Calculated properties

Compound, Symmetry, System, Theory, Remark, Result
wurtzite AlN, -, "complex formed by a Ti-on-Al substitution and a Si-on-Al substitution, charge 0, spin 1, about C1 symmetry, nucleus: Si with 4 N at 1.72 to 1.79 Å, part of the defect, 3.17 Å from the atom with the most spin", r2SCAN on HSE06 geometries, -, local spin population from Voronoi analysis 0.016 electrons
oxygen vacancy near the HfO₂/GaN(0001) interface, -, "a-HfO₂/GaN(0001̄) N-face, interface 2, 2.1 Å into the a-HfO₂, site bonded to 3 Hf, E_F = E_VBM(GaN), O₂ molecule reference", hybrid DFT (HSE06), one site in one model; not checked against measurements, "formation energy, charge state +1 3.61 eV; formation energy, charge state 0 6.49 eV"
O penetration into CoSi₂(110) (Co/Si termination), -, "initial state: most stable subsurface site down to 2.15 Å, final state: most stable site 2.15–4.3 Å deep, moving atom: the most weakly adsorbed of 4 O per cell (4.9 nm⁻²), others remain adsorbed", RPBE on rescaled rev-vdW-DF2 geometries, "not checked against measurements; a whole plane shifted sideways, so it may depend on the slab's size; not the effective barrier, as the route passes a lower minimum that would trap the atom", "saddle-point energy relative to the initial site, ZPE not included 0.58 eV"
cubic Y2O3, Ia-3, "Fe on Y's site, on the 8a site with 6 O neighbours at a mean 2.28 Å", hybrid DFT (HSE06), this charge state isn't settled, "shortest Fe–O separation, defect charge +3 1.84 angstrom; off-center distance of the Fe dopant, charge state +3 0.39 angstrom"
an N vacancy with added S near the interface of SiO2 on the polar faces of GaN, -, "1.3 Å into the GaN from interface 1, the Ga face, (0001), of GaN against SiO2", hybrid DFT (HSE06), one site in one model; this method missed its lab check, (0/-1) charge transition level above the VBM of GaN 3.19 eV
reaction Cu(Cp)* + O* → Cu(cyclo[CCHCHCHCH])* + OH* on Cu(111), -, -, harmonic transition-state theory on RPBE//rev-vdW-DF2, -, "log₁₀(k_1/s⁻¹), forward step, per site with θ = 1 for each adsorbed reactant, T = 200 °C -1.6; log₁₀(k_1/s⁻¹), forward step, per site with θ = 1 for each adsorbed reactant, T = 300 °C 0.9; log₁₀(k_1/s⁻¹), forward step, per site with θ = 1 for each adsorbed reactant, T = 400 °C 2.6"
amorphous oxide of Ga and Zn in the atomic ratio 2:1, -, "O atom (neighbours Ga at 1.85 Å (which has 4 O), Ga at 1.92 Å (4 O), Ga at 1.96 Å (5 O); 2.21 Å from the defect) at an O vacancy (charge +2; the missing O was bonded to 3 Ga; nearest metals Ga at 2.0 Å, Ga at 2.2 Å, Ga at 2.4 Å, Zn at 3.1 Å and Ga at 3.1 Å), broadening width 1 eV, energies corrected to reproduce the experimental peak in ZnO", LAK with a full core hole on r2SCAN geometries, such values missed their lab check; a learned potential made the glass, "oxygen K-edge photoabsorption onset (defined by σ reaching 0.25 Mb) 532.87 eV; intensity-weighted mean energy of the O K-edge absorption (528–548 eV) 538.74 eV; X-ray absorption peak energy E_p (O K edge, 1st of 2 peaks) 534.2 eV; position of the 2nd of 2 oxygen K-edge absorption peaks 543.0 eV"
(0001)-oriented β-Si₃N₄ with 6.0 F per nm² and 6.0 NH per nm², -, "C atom (in CH3; bonded to 3 H, and to Si of the surface) of reacted AlMe2(OiPr) (split into C4H10AlFO (with F from the slab, on F) and CH3 (on Si)), surface coverage 0.67 nm⁻²", HSE06 ΔSCF on r2SCAN+rVV10 geometries, not checked against measurements; other products may be lower, shift in C 1s binding energy from that of C bonded to 3 H and Al in dimethylaluminum isopropoxide (DMAI) vapor -0.38 eV
MgF2(110), -, "ligand transfer F* + SiCl(CH3)3 → Cl* + SiF(CH3)3, which hands Cl to a top Mg atom (originally bonded to 5 F), 1.58 nm² cell", r2SCAN+rVV10, -, ZPE correction to the activation energy from the adsorbed state -0.02 eV; ZPVE correction to the saddle-point energy relative to isolated reactants -0.02 eV; ΔZPE of adsorption before reaction 0 eV
α-cristobalite SiO2(101) with 4.9 Cl per nm², -, "etch step (*O)3SiCl + HCl(g) → (*O)2SiCl2 + *OH (HCl breaking the Si-O back bond), 1.63 nm² cell", HSE06-D3(BJ)//r2SCAN+rVV10, not checked against measurements, binding energy of the reactant to the surface (negative if bound) -0.19 eV; reaction energy ΔE_r (product relative to isolated reactants) 0.83 eV; net energy change from non-interacting reactants to product at the preferred site among those tested 0.25 eV
the gas-phase ion-pair formation e⁻ + Hf(GeH3)Cl3 → HfCl3⁺ + GeH3⁻ + e⁻, -, -, CCSD(T)//ωB97X-D3(BJ), not checked against measurements, thermodynamic threshold (T = 0 K) 8.85 eV
Rh(MeCp)(chd) adsorbed on Rh(100), -, "chd: 1,3-cyclohexadiene", detailed balance with unit sticking on optB88-vdW//rev-vdW-DF2, "the same calculation in rev-vdW-DF2 missed its lab check on binding energies; an adsorbed state has a lower form, perhaps behind a barrier", log10 of the thermal desorption rate constant k_des in s⁻¹ at 200 °C -1.1; log10 of the thermal desorption rate constant k_des in s⁻¹ at 300 °C 2.1; log10 of the thermal desorption rate constant k_des in s⁻¹ at 400 °C 4.3
4H-SiC, P63mc, "As on Si's site next to F on C's site, 4H polytype, charge +1, spin 1/2, on the hexagonal site of Si and the quasi-cubic site of C, about C1 symmetry, nucleus: Si with 4 C at 1.88 to 1.90 Å, 3.11 Å from the atom with the most spin", r2SCAN on HSE06 geometries, the isotropic part lacks core polarization, isotropic ²⁹Si hyperfine parameter A_iso -28.5 MHz; anisotropic ²⁹Si hyperfine constant b (A∥ = a + 2b) -1.94 MHz
monoclinic ZrO₂, -, "complex formed by a H interstitial defect and a Cl-on-O substitution, charge -1, spin 1/2, on the O site with 3 Zr at a mean 2.09 Å, about C1 symmetry, nucleus: Zr with 7 O at 2.05 to 2.34 Å and 1 Cl at 3.28 Å, 4.02 Å from the atom with the most spin", DD-PBE0 on HSE06 geometries, "not checked against measurements; the sign means little, as η is near 1", quadrupolar coupling constant of ⁹¹Zr -28.4 MHz
"surface PF dissociation, PF* → F* + P*, on Mo–Si-terminated tetragonal MoSi₂(110)", -, -, rev-vdW-DF2, not checked against measurements, Δ_rE for separately adsorbed species -1.35 eV
bixbyite In2O3, Ia-3, "Os on In's site, on the In site with 6 O neighbours at a mean 2.19 Å, net spin 2 μB at charge +3 and 3 μB at charge +2, in a metastable form at charge +2", HISS + one-dimensional multiphonon theory with HSE06 coupling, "from an extrapolated curve; other routes probably dominate; such values missed their lab check badly, and real capture can be far faster", "electron-capture cross section of the +3 charge state at 300 K, direct multiphonon process 2.8e-20 cm²"
SiH2(NEt2)2 adsorbed on bare hexagonal La2O3(0001), -, molecularly adsorbed at 0.62 per nm², RPBE-D3//r2SCAN+rVV10, not checked against measurements, adsorbate binding energy E_b (more negative = stronger binding) -1.51 eV
"surface reaction CH₃CH(CH₂)CH₃_ads → CH₃C(CH₂)CH₃_ads + H_ads on RuAl(110), Al/Ru termination", -, -, harmonic transition-state theory on optB88-vdW//rev-vdW-DF2, the same calculation in rev-vdW-DF2 missed its lab check on barriers, "log10(k_1/s⁻¹), forward step, T = 200 °C 12.7; log10(k_1/s⁻¹), forward step, T = 300 °C 12.8; log10(k_1/s⁻¹), forward step, T = 400 °C 12.9; log10 of the reverse reaction rate per site in s⁻¹ at unit coverages and 300 °C 8.2"
interstitial H near the interface of HfO2 on Ge(001), -, "0.4 Å into the Ge from interface 2, the lower (001) face of Ge against HfO2, bonded to 1 O at charge +1, bonded to 1 O at charge -1", HISS, "one site in one model; one charge is only metastable; includes a wider rearrangement of the stack; its rebonding leaves an atom further out short of a bond; the H stays a proton, with its electrons on the stack's own atoms; its depth differs with its charge; the same calculation in HSE06 missed its lab check", "E_t − E_v (0/-1), Ge -0.60 eV"
α-Al₂O₃, -, "complex formed by a N-on-O substitution and a Hf-on-Al substitution, charge +1, spin 1/2, about C1 symmetry, nucleus: O with 3 Al at 1.85 to 2.02 Å and 1 Hf at 1.97 Å, 4.06 Å from the atom with the most spin", hybrid DFT (HSE06), -, atomic p spin population ρ_p (PAW sphere) 0.014 electrons
CuAu-ordered GaAlAs₂, P4̄m2, "Pd-on-Al substitution, ordered alloy, elemental reference states for all atomic chemical potentials", hybrid DFT (HSE06), a hybrid suits this metal reservoir poorly; not checked against measurements, "formation energy with the Fermi level at midgap 2.28 eV; favoured charge state with the Fermi energy at the middle of the band gap -1 e; E_f(q = +1, E_F = E_VBM) 2.27 eV; E_f(q = 0, E_F = E_VBM) 2.40 eV; E_f(q = -1, E_F = E_VBM) 3.20 eV; E_f(q = -2, E_F = E_VBM) 4.60 eV"
rutile SnO2, P42/mnm, "interstitial Cu, charge +2, 1 unpaired electron, no free-carrier scattering, 1e20 defects/cm³, averaged over directions", r2SCAN + T-matrix and Boltzmann transport, this method missed its lab check on dopants that give free carriers; the defect's scattering is probably a little low; leaves out scattering by the defect's spin or reorientation, 200 K lattice thermal conductivity 41.8 W m-1 K-1; 400 K lattice thermal conductivity 23.2 W m-1 K-1; 600 K lattice thermal conductivity 16.3 W m-1 K-1
reaction [Ce(C₃H₂O₄)₂(H₂O)₄]⁻(aq) + C₃H₂O₄²⁻(aq) ⇌ [Ce(C₃H₂O₄)₃(H₂O)₂]³⁻(aq) + 2 H₂O, -, "ligand, in any protonation state: malonate", PBE0-D3(BJ)/SMD//B3LYP-D4 with no outer waters, the same calculation in ωB97M-V/SMD missed its lab check; the method's mean absolute error on like measurements is 10.0 log units, log stability constant (log₁₀ K) at 25 °C 6.1
BN, F-43m, "C on N's site next to O on N's site, charge +1, C1 but nearly Cs symmetry", DFT (r2SCAN), -, "⟨d(C–B)⟩ (defect C, 3 neighbors, 96-site cell, 1 k-point) 1.588 angstrom; ⟨d(O–B)⟩ (defect O, 3 neighbors, 96-site cell, 1 k-point) 1.628 angstrom; net integrated spin magnetization 1 μ_B"